Calculated properties

Formula	Case	Method	Remark	ΔE_TS relative to the clean surface (gas-phase reference for both) [eV]
reaction Ru(cymene)(chd)* → Ru(cyclo[CH2CHCHCHCHCH])(cymene)* + H* on Ru(0001) precovered with 7.5 O per nm²	1.59 nm² cell, chd: 1,3-cyclohexadiene, cymene: p-cymene	rev-vdW-DF2	this method missed its lab check on clean surfaces' barriers; it binds differently on the clean surface	0.31